r2SCAN meta-GGA predicts that CaIrAl₄ in Pmma has a plasma frequency of 3.78 eV, a rms Fermi velocity of 6.31 ×10⁵ m/s, a resistivity times mean free path of 23.3 ×10⁻¹⁶ Ω m², a lowest plasma frequency of 3.16 eV, a highest plasma frequency of 4.68 eV and a resistivity times mean free path along best axis of 16.5 ×10⁻¹⁶ Ω m².
r2SCAN meta-GGA predicts that Dy₅(BO₃)₂F₉ in C2/c has a nearest neighbours (B–O) of 1.37 Å and a nearest neighbours (Dy–F) of 2.21 Å.
r²SCAN+rVV10 shifted to the HSE06 gap gives Cs₂VSe₃ in Cmcm a refractive index at 589 nm (along a) of 2.55, a refractive index at 589 nm (along b) of 2.79 and a refractive index at 589 nm (along c) of 2.54.
r2SCAN meta-GGA predicts that NbV₅Mo₆ in Immm has a volume of 14.7 Å³ per atom.
r²SCAN+rVV10 shifted to the HSE06 gap predicts that Ba₃Sr₂Sb₃ in P6₃/mcm has a refractive index at long wavelengths of 3.22, an electronic permittivity of 10.4, a refractive index at 589 nm of 3.91, a birefringence at long wavelengths of 0.053, a birefringence at 589 nm of 0.390 and an onset of direct absorption at 1 per μm of 0.93 eV.
r²SCAN+rVV10 shifted to the HSE06 gap predicts that Cs₃Cd(NO₃)I₄ in Pnma has a refractive index at 589 nm (along a) of 1.86, a refractive index at 589 nm (along b) of 1.89 and a refractive index at 589 nm (along c) of 1.83.
r²SCAN+U+rVV10 predicts that (NH₄)₂CrF₅·6H₂O in P-3c1 has an electron effective mass of 33.00 electron masses.
r2SCAN meta-GGA gives In₃O₃(PO₄) in R3m a volume of 13.9 Å³ per atom.